DFT results

At the GGA-PBEsol level, the (100) strontium peroxide surface in Immm, #71 (6.3 Å thick film) shows a surface energy per unit area of 0.86 J m-2.